Computed values

amorphous Ni55W45, without spin, neighbours within 0.45 Å of the summed covalent radii; r2SCAN (remark: a learned potential made the glass); mean Ni-Ni distance 2.51 Å; mean Ni-W distance 2.67 Å; mean W-W distance 2.93 Å